compound & symmetry & system & functional & remark & result \\
\hline
intermetallic TaW$_4$Ru & No. 35 & - & MACE-MPA-0 (machine-learned potential) & without LO-TO splitting & highest Γ-point phonon frequency 188 cm^-1 \\
GdCuO2 & P63/mmc & -3% biaxial strain in the (0001) plane, other dimensions held & DFT (PBEsol) & - & mean nearest-neighbour distance 1.897 angstrom; min. O–1NN distance 1.775 angstrom; longest O–neighbour distance in the first coordination sphere 1.775 angstrom \\